Task: estimate the PBEsol result for RbInAsH (P3m1) (remark: doubtful).
Answer: mean electronic relative permittivity 8.802 and long-wavelength refractive index (mean over directions) 2.967

Q: What does PBEsol give for VZn (P21/m) (in the VCu lattice)?
A: The mean distance to the nearest neighbour is 2.400 Å and the mean distance from the Zn site to its 12 nearest neighbours is 2.597 Å.

Task: estimate the HSEsol+SOC result for Ta2Sn (P63/mmc).
Answer: computed band gap 0.00 eV

Q: What does PBEsol give for Hf4In2CO (P-3m1) (in the Ti4In2CO lattice)?
A: The density of states within about 0.2 eV of the Fermi level is 0.410 states/eV per atom.

Q: What does r2SCAN+SOC give for HfCu3S4 (P-43m)?
A: The volume is 21.2 Å³ per atom.

Task: estimate the BLYP+D4 result for Be2Cd2STe3 (Pmm2).
Answer: hole mass (harmonic mean over directions) 0.280 m_e, shear modulus (Hill average) 18.85 GPa, Young's modulus (Hill average) 50.58 GPa, Poisson's ratio (Hill average) 0.341 and longitudinal speed of sound in a polycrystal 3.837 km/s

Task: estimate the PBEsol result for Ni6InSn5 (R32) (remark: doubtful).
Answer: energy of mixing from NiSn and NiIn in the P63/mmc structure -6.734 meV/atom

Measurements on unstrained GaAs (F-43m) find a band gap of 1.43 eV (bulk).
Task: estimate the r2SCAN result for wurtzite GaAs (P63mc) (+2.25% shear strain between [0001] and [11-20]).
Answer: computed smallest direct gap 0.939 eV

Task: estimate the LDA result for VMo2N3 (R32).
Answer: density of states within about 0.2 eV of the Fermi level 0.489 states/eV per atom

Q: What does vdW-DF2 give for Ca2HgZnSe4 (R3m)?
A: The energy of formation is -1.11 eV per atom.

Q: What does r2SCAN+D3(BJ) give for Sn4TiS4Se6 (P3m1) (external pressure of 2 GPa)?
A: The change in volume is -5.517 %.

Measurements on HgS (P3221) find a band gap of 2.0 eV (α (cinnabar, hexagonal)).
Task: estimate the DD-r2SCANH result for cinnabar (HgS) (P3221).
Answer: computed band gap 2.35 eV